Calculated properties

Q: What does r2SCAN give for cubic Hf$_{3}$Ni$_{3}$Sb$_{4}$ (I$\bar{4}$3d, No. 220) (remark: without LO-TO splitting)?
A: The highest-frequency Γ mode without LO–TO splitting is 283 cm^-1.

Q: What does linear response in r2SCAN give for monoclinic NiCu$_{4}$Al$_{5}$ (C2/m, No. 12)?
A: The electron-phonon interaction constant λ is 0.22.

Task: estimate the r2SCAN result for orthorhombic CaPtRh$_{2}$O$_{6}$ (Cmmm, No. 65).
Answer: formation energy -1.4 eV/atom

Task: estimate the r2SCAN result for the (100) surface of cubic ScCo$_{2}$In (Fm$\bar{3}$m, No. 225).
Answer: specific surface energy 1.8 J/m^2

Q: What does r2SCAN give for monoclinic ordered NaIn$_{0.5}$Ga$_{0.5}$Ge$_{2}$ (Cc, No. 9)?
A: The atomic volume is 22 Å^3/atom.

Task: estimate the r2SCAN+U result for rhombohedral Cs$_{5}$Tl$_{3}$Ni$_{8}$Cr$_{12}$O$_{48}$ (R3, No. 146).
Answer: elastic shear modulus 36 GPa and Young's modulus E 89 GPa

Task: estimate the r2SCAN result for monoclinic Mn$_{2}$HF$_{3}$ (P2$_{1}$/c, No. 14).
Answer: maximum local magnetic moment 4.23 μB, μ_0M_s 0.00 T and energy gain of the FM state over the most stable alternative spin configuration -66 meV per magnetic atom

Q: What does r2SCAN+rVV10 give for RbTlGa2Te3 (P2/m)?
A: The computed bandgap energy is 1.1 eV.